DFT results

bare TiN(100), reaction MoOCl4 → MoOCl3* + Cl* at a full inhibitor layer of acetylacetone (enol) (bound by Hacac → C5H7O2* + ½ H2; 3.4 per nm²), 1.78 nm² cell by r2SCAN+rVV10 (remark: its electronic state is in doubt) => Bader charge of the reacting Ti atom at the transition state 1.91 e, Bader charge of the reacting Mo atom at the transition state 2.08 e, Bader charge of the reacting Cl atom at the transition state -0.73 e